DFT results

Formula; Space group; System; Functional; Remark; Result
Ba-alloyed SrTiO₃ perovskite with 1 Ba on the Sr sublattice per 4 formula units; -; (001) film at +2% biaxial strain, space group Pm, pseudocubic axes a ≤ b; PBEsol; "the same calculation in PBEsol on the r2SCAN+rVV10 structure missed its lab check; functionals give different space groups; for one orientation of the dopants"; "clamped-ion permittivity ε∞,a 5.63; ε∞ along b 5.63; high-frequency dielectric constant along c 6.10"
Co(CO)3(NO) adsorbed on Si-terminated CoSi2(111); -; -; r2SCAN+rVV10//rev-vdW-DF2; the same calculation in rev-vdW-DF2 missed its lab check on binding energies; "adsorption Gibbs free energy ΔG_ads(T, p) at T = 200 °C and p = 10 Pa, harmonic approximation 0.81 eV; adsorption Gibbs free energy ΔG_ads(T, p) at T = 300 °C and p = 10 Pa, harmonic approximation 1.06 eV; adsorption Gibbs free energy ΔG_ads(T, p) at T = 400 °C and p = 10 Pa, harmonic approximation 1.31 eV"
Pd₂Al₃ intermetallic; P-3m1; Pd-site vacancy; r2SCAN + dilute-defect thermodynamics with r2SCAN vibrations; this method missed its lab check on diffusion in compounds; "lg cd at thermal equilibrium, 400 °C, stoichiometric material, cd per lattice site -8.0; log10 of the equilibrium defect site fraction (per lattice site) at 400 °C, 0.2 at.% Al excess -7.0; log10 of the equilibrium defect site fraction (per lattice site) at 400 °C, 0.2 at.% Pd excess -9.4"
ZrO₂ (polar orthorhombic, Pca2_1) co-doped with La on 12.5% and Si on 6.25% of cation sites, with charge-compensating vacancies on 3.12% of the O sublattice; -; stress-free, one quasi-random Zr26La4Si2O62 cell; PBEsol; "not checked against measurements; the polar phase is strongly distorted"; "isotropic aggregate bulk modulus, (KV + KR)/2 157 GPa; isotropic aggregate shear modulus, (GV + GR)/2 66 GPa"
wurtzite Al₀.₆₇Sc₀.₃₃N with 8.33% La on the cation sublattice; -; (0001) film at +1% biaxial strain, one quasi-random Al28Sc16La4N48 cell; r2SCAN+rVV10; this method missed its lab check; thickness-mode electromechanical coupling coefficient kt² 20.1 %
Σ73 (981)[-111] symmetric tilt grain boundary in fcc Ir; -; -; r²SCAN; a lower structure may exist; r_void,max (void center to nearest nucleus) 2.16 angstrom
zinc-blende ZnSe; -; In substitutional on Zn, in the growth that favours it most, with chemical potentials relative to the elements of 0 eV for In and -0.34 eV for Zn; r2SCAN with HSE06 band edges + a hydrogenic model with r2SCAN's band mass; not checked against measurements; defect formation energy at the valence band maximum (q = 0) 1.28 eV
x = 1.5 composition of a-SiOₓ modeled by Si₄₄O₆₆; -; reaction Si-O + H2O → Si-OH + H-O of one molecule with one Si-O bond, at one 1.63 Å bond picked as typical, with the attacked Si bonded to 4 O, and the leaving O to 2 Si at an angle of 156° to the bond; PBE0-D3(BJ) on r2SCAN+rVV10 geometries; the glass is a bond-switching model; "calculated Γ-point band gap of the cell before the molecule is introduced 4.58 eV; calculated cell bandgap at the Γ point with the molecule adjacent, prior to reaction 4.63 eV; calculated HOMO–LUMO gap of the transition-state cell at Γ 4.53 eV; calculated Eg(Γ) of the product cell 4.46 eV"
ZrO2; P42/nmc; interstitial Cr; r²SCAN; "a lower state may be missing; this charge state isn't settled"; "Cr site-projected magnetic moment inside the PAW augmentation sphere, defect charge +5 1.74 Bohr magnetons; Cr site-projected magnetic moment inside the PAW augmentation sphere, defect charge +4 1.73 Bohr magnetons; Cr site-projected magnetic moment inside the PAW augmentation sphere, defect charge +3 2.43 Bohr magnetons; Cr site-projected magnetic moment inside the PAW augmentation sphere, defect charge +2 1.75 Bohr magnetons; Cr site-projected magnetic moment inside the PAW augmentation sphere, defect charge +1 0.94 Bohr magnetons"
gaseous IrMe(CO)2; -; name: dicarbonyl(methyl)iridium; ωB97X-D3(BJ); -; "stockholder (Hirshfeld) charge on Ir 0.15 e; Hirshfeld partial charge on the methyl (Me) ligand -0.16 e; min. signed Hirshfeld charge on one CO ligand -0.01 e; max. signed Hirshfeld charge on one CO ligand 0.01 e"
YAu₂ intermetallic; I4/mmm; r2SCAN structure; PBEsol + Boltzmann transport with a constant relaxation time; "the same calculation in r2SCAN missed its lab check on Hall coefficients for a constant mean free path; the mean Hall coefficient's sign depends on the scattering that is assumed"; "ordinary Hall coefficient R0 at 295 K in a weak field parallel to a (negative for electron-like carriers) -3.19 ×10⁻¹⁰ m³/C; weak-field ordinary Hall constant at 295 K for a c-axis field (positive if hole-like) 1.28 ×10⁻¹⁰ m³/C; directional mean of the ordinary Hall coefficient for ωcτ ≪ 1 at 295 K (RH < 0 for electrons) -1.70 ×10⁻¹⁰ m³/C"
polar orthorhombic (Pca21) Hf0.5Zr0.5O2 with Gd on 12.5% of the cation sites, Ge on 6.25% of the cation sites and compensating vacancies on 3.12% of the O sites; -; stress-free, one quasi-random Hf13Zr13Gd4Ge2O62 cell; r2SCAN+rVV10; -; "crystal volume per cation-sublattice site 34.25 Å^3; avg. polar displacement of anions vs. ideal fluorite lattice sites 0.229 angstrom"